Calculated properties

When Si on Hf's site next to Ti on Hf's site in monoclinic HfO2 [P21/c] (charge +1, spin 1/2, about C1 symmetry, nucleus: O with 3 Hf at 2.04 to 2.14 Å, 4.8 Å from the atom with the most spin) is calculated with hybrid DFT (HSE06) (remark: a lower, rearranged state exists), the smallest-magnitude principal value of the ¹⁷O hyperfine tensor is -0.43 MHz, the intermediate-magnitude principal value of the ¹⁷O hyperfine tensor is -0.57 MHz, the ¹⁷O A-tensor eigenvalue of largest magnitude is -13.8 MHz and the A_iso^core(¹⁷O) is 3.58 MHz.

We ran hybrid DFT (HSE06) on Zr-site Ru in baddeleyite (ZrO2) (charge 0, spin 1, about C1 symmetry, nucleus: O with 1 Ru at 2.06 Å and 3 Zr at 2.18 to 2.31 Å, 2.06 Å from the atom with the most spin) and found that its smallest-magnitude principal value of the ¹⁷O hyperfine tensor is 1.41 MHz, its intermediate-magnitude principal value of the ¹⁷O hyperfine tensor is -8.22 MHz, its ¹⁷O A-tensor eigenvalue of largest magnitude is -10.1 MHz and its A_iso^core(¹⁷O) is 4.02 MHz.

When Ge-site Al adjacent to O-site F in α-quartz GeO2 [P3_121] (charge +1, spin 1/2, about C1 symmetry, nucleus: O with 1 Al at 1.69 Å and 1 Ge at 1.73 Å, 2.76 Å from the atom with the most spin) is calculated with hybrid DFT (HSE06) (remark: HSE06, which gave the structure, may spread the hole too far), the smallest-magnitude principal value of the ¹⁷O hyperfine tensor is 4.55 MHz, the intermediate-magnitude principal value of the ¹⁷O hyperfine tensor is 4.66 MHz, the ¹⁷O A-tensor eigenvalue of largest magnitude is -40.2 MHz and the A_iso^core(¹⁷O) is 12.5 MHz.

We ran hybrid DFT (HSE06) on Y-site Al adjacent to Y-site Zr in C-type Y2O3 (charge 0, spin 1/2, on the Y site with 6 O at a mean 2.28 Å and the Y site with 6 O at a mean 2.28 Å, about C1 symmetry, nucleus: O with 1 Al at 1.83 Å and 3 Y at 2.40 to 2.46 Å, 2.42 Å from the atom with the most spin) and found that its smallest-magnitude principal value of the ¹⁷O hyperfine tensor is -19.1 MHz, its intermediate-magnitude principal value of the ¹⁷O hyperfine tensor is -19.6 MHz, its ¹⁷O A-tensor eigenvalue of largest magnitude is -24.9 MHz and its A_iso^core(¹⁷O) is 0.63 MHz.

When Hf-site Cr in hafnium zirconium oxide (HfZrO4) [Pc] (polar orthorhombic phase, Hf and Zr in alternate (001) planes, charge -1, spin 3/2, about C1 symmetry, nucleus: O with 1 Cr at 2.05 Å, 1 Zr at 2.12 Å and 1 Hf at 2.13 Å, 2.05 Å from the atom with the most spin) is calculated with hybrid DFT (HSE06), the smallest-magnitude principal value of the ¹⁷O hyperfine tensor is 1.35 MHz, the intermediate-magnitude principal value of the ¹⁷O hyperfine tensor is 2.42 MHz, the ¹⁷O A-tensor eigenvalue of largest magnitude is 5.88 MHz and the A_iso^core(¹⁷O) is -0.14 MHz.

We ran hybrid DFT (HSE06) on O-site C adjacent to Li at an interstitial site in β-Ga2O3 (charge 0, spin 1/2, on the O site with 4 Ga at a mean 2.01 Å, about C1 symmetry, nucleus: O with 3 Ga at 1.84 to 1.96 Å, 3.03 Å from the atom with the most spin) (remark: this charge is never the stable one) and found that its smallest-magnitude principal value of the ¹⁷O hyperfine tensor is -16.1 MHz, its intermediate-magnitude principal value of the ¹⁷O hyperfine tensor is -16.3 MHz, its ¹⁷O A-tensor eigenvalue of largest magnitude is -29.9 MHz and its A_iso^core(¹⁷O) is 3.29 MHz.

We ran hybrid DFT (HSE06) on S on O's site next to a vacancy of O in alpha-quartz SiO2 [P3221] (charge +1, spin 1/2, about C1 symmetry, nucleus: O with 2 Si at 1.61 Å, 4.64 Å from the atom with the most spin) (remark: this charge is never the stable one) and found that its smallest-magnitude principal value of the ¹⁷O hyperfine tensor is -11.9 MHz, its intermediate-magnitude principal value of the ¹⁷O hyperfine tensor is -12.0 MHz, its ¹⁷O A-tensor eigenvalue of largest magnitude is -15.8 MHz and its A_iso^core(¹⁷O) is 0.75 MHz.

When Ti-site Ru in rutile TiO2 [P4_2/mnm] (charge +2, spin 1, about C2 symmetry, nucleus: O with 1 Ru at 1.80 Å and 2 Ti at 2.13 Å, 1.8 Å from the atom with the most spin) is calculated with hybrid DFT (HSE06), the smallest-magnitude principal value of the ¹⁷O hyperfine tensor is 3.99 MHz, the intermediate-magnitude principal value of the ¹⁷O hyperfine tensor is 8.24 MHz, the ¹⁷O A-tensor eigenvalue of largest magnitude is -26.9 MHz and the A_iso^core(¹⁷O) is 9.22 MHz.

When Sn-site Zn adjacent to a vacancy on the O sublattice in rutile SnO2 (charge +1, spin 1/2, about Cs symmetry, nucleus: O with 2 Sn at 2.15 to 2.17 Å and 1 Zn at 2.30 Å, with the most spin) is calculated with hybrid DFT (HSE06), the smallest-magnitude principal value of the ¹⁷O hyperfine tensor is 81.3 MHz, the intermediate-magnitude principal value of the ¹⁷O hyperfine tensor is 83.2 MHz, the ¹⁷O A-tensor eigenvalue of largest magnitude is -319 MHz and the A_iso^core(¹⁷O) is 115 MHz.

We ran hybrid DFT (HSE06) on La-site Y adjacent to La-site Zr in hexagonal La2O3 [P-3m1] (charge 0, spin 1/2, about Cs symmetry, nucleus: O with 1 Zr at 2.06 Å and 3 La at 2.45 to 2.94 Å, 2.06 Å from the atom with the most spin) (remark: this charge is never the stable one) and found that its smallest-magnitude principal value of the ¹⁷O hyperfine tensor is -10.9 MHz, its intermediate-magnitude principal value of the ¹⁷O hyperfine tensor is -11.1 MHz, its ¹⁷O A-tensor eigenvalue of largest magnitude is -14.9 MHz and its A_iso^core(¹⁷O) is 0.51 MHz.

When Be on C's site next to O on C's site in C [Fd-3m] (charge -1, spin 1/2, about Cs symmetry, nucleus: O with 2 C at 1.45 Å and 1 Be at 1.62 Å, part of the defect, 2.07 Å from the atom with the most spin) is calculated with hybrid DFT (HSE06), the smallest-magnitude principal value of the ¹⁷O hyperfine tensor is -159 MHz, the intermediate-magnitude principal value of the ¹⁷O hyperfine tensor is -159 MHz, the ¹⁷O A-tensor eigenvalue of largest magnitude is -202 MHz and the A_iso^core(¹⁷O) is 9.19 MHz.

We ran hybrid DFT (HSE06) on N on O's site next to Na on Mg's site in MgO [Fm-3m] (charge +1, spin 1/2, about Cs symmetry, nucleus: O with 6 Mg at 2.09 to 2.17 Å, 2.7 Å from the atom with the most spin, mean of 2 alike) (remark: this charge is never the stable one) and found that its smallest-magnitude principal value of the ¹⁷O hyperfine tensor is 0.20 MHz, its intermediate-magnitude principal value of the ¹⁷O hyperfine tensor is 0.30 MHz, its ¹⁷O A-tensor eigenvalue of largest magnitude is -14.2 MHz and its A_iso^core(¹⁷O) is 3.75 MHz.